First-principles data

With ωB97M-V//ωB97X-D3(BJ), we obtain for gaseous CF2CF2CFO (remark: not checked against measurements) an adiabatic ionization energy (rearranged cation) of 8.73 eV. With CCSD(T)//ωB97X-D3(BJ), we obtain for gaseous NiI(NH2) (name: amidoiodonickel) (remark: not checked against measurements; a ground state's spin is unsure) an adiabatic ionization energy (rearranged cation) of 9.00 eV. With CCSD(T)//ωB97X-D3(BJ), we obtain for gaseous CuCl2 (name: copper dichloride) (remark: not checked against measurements) an adiabatic ionization energy (rearranged cation) of 10.46 eV, a vertical electron affinity EA_v of 4.35 eV, an electron affinity E(optimized neutral) − E(optimized anion) of 4.38 eV and a vertical detachment energy (VDE) of the anion of 4.55 eV. Calculations on gaseous AlBr2 (name: aluminium dibromide) with ωB97M-V//ωB97X-D3(BJ) yield an IE_ad of 7.49 eV. With B2GP-PLYP-D3(BJ)//ωB97X-D3(BJ), we obtain for gaseous AlMe(NMe2)2 (name: bis(dimethylamido)(methyl)aluminium) (remark: not checked against measurements) an IE_ad of 7.52 eV. With ωB97M-V//ωB97X-D3(BJ), we obtain for gaseous IrOBr4 (name: tetrabromooxoiridium) (remark: not checked against measurements) an adiabatic ionization energy (rearranged cation) of 9.17 eV, a vertical electron affinity EA_v of 4.03 eV, an electron affinity E(optimized neutral) − E(optimized anion) of 4.61 eV and a vertical detachment energy (VDE) of the anion of 5.01 eV. Calculations on gaseous (CH3)3SiCHSi(CH3)3 with ωB97M-V//ωB97X-D3(BJ) (remark: not checked against measurements) yield an adiabatic ionization energy (rearranged cation) of 5.96 eV. Calculations on gaseous NH2 (name: amino radical) with ωB97M-V//ωB97X-D3(BJ) yield an IE_ad of 11.11 eV. Calculations on gaseous PtF (name: platinum monofluoride) with B2GP-PLYP-D3(BJ)//ωB97X-D3(BJ) (remark: not checked against measurements; includes a large, rough spin-orbit shift; a ground state's spin is unsure) yield an IE_ad of 9.95 eV. Calculations on gaseous Hf(tBu)Cl2 (name: (tert-butyl)dichlorohafnium) with ωB97M-V//ωB97X-D3(BJ) (remark: not checked against measurements) yield an adiabatic ionization energy (rearranged cation) of 6.49 eV. Calculations on gaseous TiF2(NMe2) (name: (dimethylamido)difluorotitanium) with CCSD(T)//ωB97X-D3(BJ) (remark: not checked against measurements) yield an IE_ad of 7.41 eV and a vertical electron affinity EA_v of 0.45 eV. Calculations on gaseous Rh(CO)(CNMe) (name: carbonyl(methyl isocyanide)rhodium) with ωB97M-V//ωB97X-D3(BJ) (remark: not checked against measurements; a ground state's spin is unsure) yield an IE_ad of 6.85 eV. Calculations on gaseous Al(iBu)2 (name: diisobutylaluminium) with ωB97M-V//ωB97X-D3(BJ) yield an IE_ad of 5.40 eV. With r2SCAN-D4//ωB97X-D3(BJ), we obtain for gaseous COS (name: carbonyl sulfide) an IE_ad of 11.16 eV. Calculations on gaseous Zn(CH2SiMe3) (name: (trimethylsilylmethyl)zinc) with ωB97M-V//ωB97X-D3(BJ) (remark: not checked against measurements) yield an IE_ad of 6.90 eV. Calculations on gaseous CH3CH2CCCH2 with ωB97M-V//ωB97X-D3(BJ) (remark: not checked against measurements) yield an IE_ad of 7.68 eV. With ωB97M-V//ωB97X-D3(BJ), we obtain for gaseous MoCl2(OtBu) (name: (tert-butoxo)dichloromolybdenum) (remark: not checked against measurements) an IE_ad of 7.75 eV. With B2GP-PLYP-D3(BJ)//ωB97X-D3(BJ), we obtain for gaseous La(SH) (name: (sulfanyl)lanthanum) (remark: not checked against measurements) an IE_ad of 5.67 eV. With ωB97M-V//ωB97X-D3(BJ), we obtain for gaseous SiMePh (name: methyl(phenyl)silicon) (remark: not checked against measurements) an IE_ad of 7.45 eV. Calculations on gaseous IrCl(OH) (name: chloro(hydroxo)iridium) with ωB97M-V//ωB97X-D3(BJ) (remark: not checked against measurements; a ground state's spin is unsure; spin-contaminated) yield an IE_ad of 9.50 eV. Calculations on gaseous BCl2(NHtBu) (name: (tert-butylamino)dichloroborane) with ωB97M-V//ωB97X-D3(BJ) (remark: not checked against measurements) yield an IE_ad of 9.33 eV. Calculations on gaseous GaH2(NH2) (name: amidodihydridogallium) with ωB97M-V//ωB97X-D3(BJ) (remark: not checked against measurements) yield an IE_ad of 9.16 eV. With PBE0-D3(BJ)//ωB97X-D3(BJ), we obtain for gaseous AlH(NH2)2 (name: diamidohydridoaluminium) (remark: not checked against measurements) an IE_ad of 8.98 eV. With ωB97M-V//ωB97X-D3(BJ), we obtain for gaseous GaH2(py) (name: dihydrido(pyridine)gallium) (remark: not checked against measurements) an IE_ad of 5.07 eV.